DFT results

Within DFT-r2SCAN, Mg₃Pb₄S₇ (R3̄m) ([0001] axis strained uniaxially by +0.75%) is found to have a lattice constant a of 3.951 Å, a lattice constant c of 70.60 Å, a density of 5.877 g/cm³, a mean distance to the nearest neighbour of 2.812 Å, a shortest distance from Mg to its first shell of neighbours of 2.674 Å and a longest distance from Mg to its first shell of neighbours of 2.710 Å.